Computed values

compound; symmetry; case; functional; remark; result
RbAsF6; R-3; -; PBE+D3; doubtful: this method may have relaxed the cell to another structure than the given one; hole conductivity effective mass (directional harmonic mean) 4.243 m0
B2NP; P-6m2; at 3 GPa; GFN1-xTB (tight binding); doubtful: it relaxed to a cell whose proportions differ from the given one's by over 8%; electron effective mass m* 0.73 m0